Calculated properties

r2SCAN+rVV10 gives a surface Si atom (bonded to 4 N; 3.5 Å below the adsorbate-free surface's top heavy atom) beside reacted InMe3 (split into C2H6In (on N) and CH3 (on Si)) on amorphous Si<sub>3</sub>N<sub>4</sub> with NH<sub>2</sub> and NH surface densities of 4.3 and 4.3 nm⁻², respectively (surface coverage 0.86 nm⁻²) (remark: one small patch, and a learned potential made the glass; the surface is metastable, as it has a lower form; other products may be lower) a shortest bond length Si-N of 1.71 Å and a longest bond length Si-N of 1.79 Å.